Computed values

* AgSe (Pbca, orthorhombic): r2SCAN bulk modulus K 53 GPa
* TaLiO2 (R3m, rhombohedral), temperature: 300, grain: 20: HSE06 κL,c (300 K, BTE, HSE06) 5.87 W/m·K